DFT results

r²SCAN gives orthorhombic TmPdAs in Pnma, orthorhombic (remark: 4f moments left out) a magnetic moment per atom of 0.00 μ_B/atom.
DD-RSH-CAM with spin-orbit coupling gives BiICl2 in P-1 a calculated minimum direct energy gap less the fundamental gap with the dielectric-dependent range-separated hybrid DD-RSH-CAM of 0.08 eV.